DFT results

scalar-relativistic LDA gives an isolated neutral O–Rh atom pair (lowest state found, E(AB) − E(A) − E(B)) (remark: not checked against measurements) an interaction energy (1 Å apart) of 34.00 eV, an interaction energy (1.1 Å apart) of 16.82 eV, an interaction energy (1.2 Å apart) of 6.433 eV, an interaction energy (1.3 Å apart) of -0.020 eV, an interaction energy (1.4 Å apart) of -3.711 eV and an interaction energy (1.5 Å apart) of -5.632 eV.

scalar-relativistic MP2 predicts that an isolated neutral Nb–Re atom pair (lowest state found, E(AB) − E(A) − E(B)) (remark: not checked against measurements; lacks spin-orbit coupling, which matters here; far from CCSD(T), as second order isn't enough) has an interaction energy (1.6 Å apart) of -2.622 eV and an interaction energy (1.8 Å apart) of -10.33 eV.

scalar-relativistic Hartree-Fock predicts that an isolated neutral Mn–Xe atom pair (lowest state found, E(AB) − E(A) − E(B)) (remark: not checked against measurements) has an interaction energy (0.7 Å apart) of 669.4 eV, an interaction energy (0.8 Å apart) of 423.5 eV, an interaction energy (0.9 Å apart) of 277.5 eV, an interaction energy (1 Å apart) of 182.2 eV, an interaction energy (1.1 Å apart) of 121.5 eV and an interaction energy (1.2 Å apart) of 83.25 eV.

scalar-relativistic PBE0 gives an isolated pair of neutral Ar and Au atoms (lowest electronic state found, relative to the separate atoms) (remark: not checked against measurements) an interaction energy (2.2 Å apart) of 1.074 eV, an interaction energy (2.4 Å apart) of 0.537 eV, an interaction energy (2.6 Å apart) of 0.277 eV, an interaction energy (2.8 Å apart) of 0.140 eV and an interaction energy (3 Å apart) of 0.067 eV.

scalar-relativistic ωB97M-V predicts that an isolated neutral He–O atom pair (lowest state found, E(AB) − E(A) − E(B)) (remark: not checked against measurements) has an interaction energy (0.25 Å apart) of 275.1 eV, an interaction energy (0.3 Å apart) of 178.4 eV, an interaction energy (0.35 Å apart) of 117.9 eV, an interaction energy (0.4 Å apart) of 78.92 eV, an interaction energy (0.45 Å apart) of 53.36 eV and an interaction energy (0.5 Å apart) of 36.37 eV.

scalar-relativistic CCSD(T) predicts that an isolated pair of neutral Li and Os atoms (lowest electronic state found, relative to the separate atoms) (remark: not checked against measurements; lacks spin-orbit coupling, which matters here) has an interaction energy (0.7 Å apart) of 121.3 eV, an interaction energy (0.8 Å apart) of 73.06 eV, an interaction energy (0.9 Å apart) of 44.40 eV, an interaction energy (1 Å apart) of 27.17 eV, an interaction energy (1.1 Å apart) of 16.89 eV and an interaction energy (1.2 Å apart) of 10.82 eV.

scalar-relativistic PBE0 gives an isolated neutral N–Ga atom pair (lowest state found, E(AB) − E(A) − E(B)) (remark: not checked against measurements) an interaction energy (0.4 Å apart) of 860.4 eV, an interaction energy (0.45 Å apart) of 602.9 eV, an interaction energy (0.5 Å apart) of 430.7 eV, an interaction energy (0.6 Å apart) of 233.4 eV, an interaction energy (0.7 Å apart) of 135.0 eV and an interaction energy (0.8 Å apart) of 81.21 eV.

scalar-relativistic r²SCAN predicts that an isolated neutral Al–Pb atom pair (lowest state found, E(AB) − E(A) − E(B)) (remark: not checked against measurements) has an interaction energy (0.6 Å apart) of 892.6 eV, an interaction energy (0.7 Å apart) of 539.4 eV, an interaction energy (0.8 Å apart) of 338.5 eV and an interaction energy (0.9 Å apart) of 213.0 eV.

scalar-relativistic MP2 gives an isolated neutral H–Os atom pair (lowest state found, E(AB) − E(A) − E(B)) (remark: not checked against measurements) an interaction energy (0.2 Å apart) of 1278.9 eV, an interaction energy (0.25 Å apart) of 776.7 eV, an interaction energy (0.35 Å apart) of 349.3 eV and an interaction energy (0.4 Å apart) of 247.7 eV.

scalar-relativistic CCSD(T) predicts that an isolated pair of neutral Y and La atoms (lowest electronic state found, relative to the separate atoms) (remark: not checked against measurements) has an interaction energy (0.35 Å apart) of 8426.9 eV, an interaction energy (0.4 Å apart) of 5780.4 eV, an interaction energy (0.45 Å apart) of 4148.3 eV, an interaction energy (0.5 Å apart) of 3077.8 eV, an interaction energy (0.7 Å apart) of 1034.0 eV and an interaction energy (0.8 Å apart) of 630.1 eV.

scalar-relativistic MP2 gives an isolated neutral C–Rh atom pair (lowest state found, E(AB) − E(A) − E(B)) (remark: not checked against measurements; far from CCSD(T), as second order isn't enough) an interaction energy (1.3 Å apart) of -3.688 eV and an interaction energy (1.4 Å apart) of -6.468 eV.

scalar-relativistic CCSD(T) gives an isolated neutral Sc–Ni atom pair (lowest state found, E(AB) − E(A) − E(B)) (remark: not checked against measurements) an interaction energy (0.6 Å apart) of 547.4 eV, an interaction energy (0.7 Å apart) of 295.3 eV, an interaction energy (0.8 Å apart) of 169.2 eV, an interaction energy (0.9 Å apart) of 101.0 eV, an interaction energy (1 Å apart) of 60.62 eV and an interaction energy (1.1 Å apart) of 35.59 eV.